At the r2SCAN shifted to the HSE06 gap level, hexagonal Ba7H12F2 (P-6) shows an ordinary refractive index at 589 nm of 1.95 and a real part of the refractive index for E ∥ c at 589 nm of 1.90.
According to r2SCAN shifted to the HSE06 gap, tetragonal MgBeSi2P4 (I-4) has an ordinary refractive index at 589 nm of 3.09 and a real part of the refractive index for E ∥ c at 589 nm of 3.14.
At the r2SCAN+rVV10 shifted to the HSE06 gap level, orthorhombic RbMg2Cd2Sb3 (Pmmm) shows a refractive index along the a axis at 589 nm of 4.35, an index of refraction for b-polarized light (589 nm) of 3.80 and a real part of the refractive index for E ∥ c at 589 nm of 4.22.
At the r2SCAN+rVV10 shifted to the HSE06 gap level, Zn3PI2Br (Pm) shows an index of refraction for b-polarized light (589 nm) of 2.39, a principal refractive index at 589 nm (axis inclined 3° to c) of 2.39 and a refractive index at 589 nm nearly parallel to a* of 2.43.
According to r2SCAN+rVV10 shifted to the HSE06 gap, monoclinic C10H8AuCl2N3O3 (C2/c) has a RI at 589 nm (vibration direction 29° from a) of 1.57, an index of refraction for b-polarized light (589 nm) of 2.13 and a principal refractive index at 589 nm (axis inclined 32° to c) of 2.19.
At the r2SCAN shifted to the HSE06 gap level, trigonal Cd2Ru(CN)6 (P-31m) shows an ordinary refractive index at 589 nm of 1.94 and a real part of the refractive index for E ∥ c at 589 nm of 2.09.
According to r2SCAN shifted to the HSE06 gap, BaCa2Ti2H14 (I4/mmm) has an ordinary refractive index at 589 nm of 2.18 and a real part of the refractive index for E ∥ c at 589 nm of 2.50.
Measurements on SrCoF4 (phase not stated) find a refractive index of 1.496 (at 589 nm, greatest principal value). According to r2SCAN+U shifted to the HSE06 gap, orthorhombic SrCoF4 (Ama2) has a refractive index along the a axis at 589 nm of 1.51, an index of refraction for b-polarized light (589 nm) of 1.50 and a real part of the refractive index for E ∥ c at 589 nm of 1.52.
At the r2SCAN+U shifted to the HSE06 gap level, monoclinic RaMnOsO6 (C2) shows an index of refraction for b-polarized light (589 nm) of 1.51, a refractive index along the a axis at 589 nm of 1.72 and a real part of the refractive index for E ∥ c at 589 nm of 2.35.
At the r2SCAN+rVV10 shifted to the HSE06 gap level, K-struvite (KMgPO4·6H2O) shows a refractive index along the a axis at 589 nm of 1.49, an index of refraction for b-polarized light (589 nm) of 1.50 and a real part of the refractive index for E ∥ c at 589 nm of 1.49.
According to r2SCAN shifted to the HSE06 gap, trigonal FrCu3O2 (P-3m1) has an ordinary refractive index at 589 nm of 2.32 and a real part of the refractive index for E ∥ c at 589 nm of 1.90.
At the r2SCAN+rVV10 shifted to the HSE06 gap level, monoclinic C15H13Cl2N3O5 (Cc) shows a RI at 589 nm (vibration direction 38° from a) of 1.74, a principal refractive index at 589 nm (axis inclined 39° to c) of 1.76 and an index of refraction for b-polarized light (589 nm) of 1.83.
At the r2SCAN+rVV10 shifted to the HSE06 gap level, C13H11Cl2N2Sb (P21/m) shows a principal refractive index at 589 nm (axis inclined 45° to c) of 1.68, a RI at 589 nm (vibration direction 39° from a) of 2.13 and an index of refraction for b-polarized light (589 nm) of 2.34.
At the r2SCAN+rVV10 shifted to the HSE06 gap level, orthorhombic RbLaMgTe3 (Cmcm) shows a refractive index along the a axis at 589 nm of 2.73, an index of refraction for b-polarized light (589 nm) of 2.53 and a real part of the refractive index for E ∥ c at 589 nm of 2.66.
According to r2SCAN+rVV10 shifted to the HSE06 gap, monoclinic Rb2CdThS4 (P2/m) has an index of refraction at 589 nm for light polarized perpendicular to the ab-plane of 2.24, a refractive index along the a axis at 589 nm of 2.36 and an index of refraction for b-polarized light (589 nm) of 2.39.
According to r2SCAN+rVV10 shifted to the HSE06 gap, RbAg2CeCl8 (P-1) has a RI at 589 nm (vibration direction 28° from a) of 1.03, a principal refractive index at 589 nm (axis inclined 50° to c) of 1.92 and a refractive index at 589 nm in a direction 12° from the b axis of 2.12.